Computed values

According to TPSS, HfTiV2O8 (C222) has a theoretical energy gap of 0.0 eV.
According to WC, the (100) surface of KAuS (Cmcm) (6.3 Å film) has an E_vac − E_VBM of 4.6 eV.
According to MS2, a neutral Pt-on-In antisite (7-fold site) in Pt3In7 (Im-3m) (40-atom cell, In-rich) (remark: doubtful: it includes the strain energy of another functional's geometry) has a defect formation enthalpy ΔH_f of 2.7 eV.
At the r2SCAN level, ZrTi2 (P-6m2, hexagonal) shows an a-axis length of 4.733 Å, a lattice constant c of 2.929 Å, a mass density of 5.464 g/cm^3, a mean nearest-neighbor separation of 2.798 Å and an average bond length from Ti to its 11 closest atoms of 3.019 Å.
At the SevenNet-0 (machine-learned potential) level, a (001)-oriented surface of Co2Si-type Ni2Ge (slab thickness = 10.9 Å) shows a surface formation energy of 1.4 J/m^2.
At the PBE level, a (010)-oriented surface of NbVP2 (Imm2, orthorhombic) (slab thickness = 8.2 Å) shows a mean nearest-neighbor separation of 2.416 Å, a distance between the top and bottom atomic planes of the slab of 6.607 Å and a shortest interatomic distance of 2.356 Å.
At the optB88-vdW level, a film, in (100) orientation, of SrZnPF (roughly 8 angstroms thick) shows a theoretical minimum direct energy gap of 1.201 eV.
According to PBE, Ag at the Pd position (Ag_Pd) (next to 4 Au and 8 Pd) in MgPd6Au (P4/mmm, tetragonal) (1 in every 24 substituted) (remark: doubtful: it includes the strain energy of another functional's geometry) has a substitution energy E_sub of 0.1 eV.
According to MS2, HfSeTe (P3m1, trigonal) (remark: doubtful: it includes the strain energy of another functional's geometry) has a formation energy per atom of -1.1 eV per atom.
At the AM05 level, N at the O position (N_O) (2-fold site) in TiO2 (Pnma, orthorhombic) (doped with 6.25% nitrogen) shows a total spin magnetic moment of the cell of 1 Bohr magnetons and a maximum local spin moment of 0.681 Bohr magnetons.
At the LDA level, rutile GeO2 (P42/mnm) shows a theoretical widest band gap in the vicinity of the Fermi level of 1.579 eV and a theoretical ε(lowest unoccupied) − ε(highest occupied) of 1.579 eV. When GeO2 (P42/mnm) is measured, the band gap is 4.68 eV (rutile).
At the MACE-MPA-0 (machine-learned potential) level, a (100)-oriented surface of IrNiGe2 (Pmn2_1, orthorhombic) (slab thickness = 3.6 Å) shows a surface formation energy of 1.0 J/m^2.
According to PBE, Pt3Rh (Pm-3m, cubic) (remark: doubtful: the average over energy may be far from the value at the Fermi level itself, and can even change the other way) has a density of states within about 0.4 eV of the Fermi energy of 1.658 states/eV per atom.
According to PBEsol, Ta6NbC7 (R-3m, rhombohedral) has a density of states within about 0.4 eV of the Fermi energy of 0.314 states/eV per atom.
At the PET-OMAD-S (machine-learned potential) level, WC-type NbN (P-6m2, hexagonal) shows a formation energy per atom of -1.4 eV per atom. Experiment gives NbN (phase not stated) a formation enthalpy of -236.4 kJ/mol (298.15 K).
According to PBEsol, a (11-20)-oriented surface of CdZnSSe (R3m, rhombohedral) (slab thickness = 4.1 Å) has an E_vac − E_VBM of 5.9 eV.